| Crystal | Case | Functional | Remark | ¹¹⁵In quadrupolar coupling constant C_Q [MHz] |
|---|---|---|---|---|
| a-In-Ga-O (cation ratio In:Ga = 1:1) | In atom (bonded to 5 O; 3.83 Å from the defect) at an O vacancy holding one H (charge -1; as H on metal; the missing O was bonded to 4 In; nearest metals In at 2.0 Å, In at 2.1 Å, In at 2.3 Å, In at 2.4 Å and In at 3.8 Å) | LAK on r2SCAN geometries | such values missed their lab check, which had only other elements; a learned potential made the glass; it may ionize in a larger cell; metals trap two of the electrons, and in HSE06 such forms are almost never as stable as charge +1 | -160 |